First-principles data

Calculations on Be2ZnCdTe4 (Pc) with HSEsol yield a volume of 25.9 Å^3/atom. With r2SCAN meta-GGA, we obtain for Cd2GeSe4 (I-42m, #121) (+0.8% biaxial strain in the (001) plane) a static ε_r of 9.7. Calculations on CaMg2Hg2 (I4/mmm, #139) with r2SCAN meta-GGA yield a theoretical E_g of 0.00 eV. With TASK, we obtain for AgAcPb2Se4 (I4/mmm) a theoretical lowest direct band-gap energy E_dir of 1.608 eV.